Compound; Space group; System; Functional; Remark; Result
monoclinic O7 Si2 V1 Zr1; C2; neutral Zr interstitial, 33-atom cell; DFT-PBEsol; -; "total magnetization of the cell 7 Bohr magnetons; largest atomic spin magnetic moment 2.442 Bohr magnetons"
TiMo3; Cmmm; (010) surface, 4.5 Å film; HSEsol; doubtful; DOS within ~0.2 eV of EF 0.836 states/eV per atom
trigonal As2 Na5 Rb1; P3m1; -; DFT-PBEsol; -; V/N 28 Å³ per atom
tetragonal Al5 Ru1; I4/mcm; Ru-site Pd, 1 in 8; rev-vdW-DF2; -; DOS within ~0.4 eV of EF 0.420 states/eV per atom
monoclinic Cd4 Mg1 Se1 Te4; Cm; Te-site As (site 3 of 4), 1 in 12; MACE-MPA-0 (machine-learned potential); -; substitution energy E_sub 1.0 eV
hexagonal Au1 Ba1 Sn1; P63/mmc; -; MACE-MPA-0 (machine-learned potential); -; "stiffness matrix element C44 19.65 GPa; isotropic Poisson ratio (VRH) 0.287; longitudinal acoustic velocity (polycrystalline average) 2.684 km s⁻¹; isotropic aggregate VS 1.468 km s⁻¹; Debye temperature from elastic constants 152.2 K"
Co5CuGa4; P4/mmm; (110) surface, 6.0 Å film; DFT-r2SCAN; doubtful; "DOS within ~0.2 eV of EF 0.545 states/eV per atom; spin polarization near the Fermi level -25.80 %; largest atomic spin magnetic moment 1.627 Bohr magnetons"
WIrRh; P21/m; (010) surface, 6.5 Å film; DFT-HSE06; doubtful: it includes the strain energy of another functional's geometry; surface energy per unit area 2.9 J/m2
NbSnSe4; C2/m; sheet, 2 layers; optB88-vdW; doubtful; work function 5.8 eV
InAl4N4As; I-4; -; DFT-r2SCAN; -; harmonic mean of the directional hole effective masses 1.896 m₀
monoclinic Mo2 S6 Ta1; Cm; freestanding sheet, 1 layer; rVV10; -; work function 5.9 eV
hexagonal Br3 Fr1 Ni1; P63/mmc; neutral vacant Fr site, 30-atom cell; DFT-HSE06; -; "calculated largest gap near EF 3.207 eV; calculated E_LUMO − E_HOMO 0.000 eV; total magnetization of the cell 11 Bohr magnetons; largest atomic spin magnetic moment 1.602 Bohr magnetons"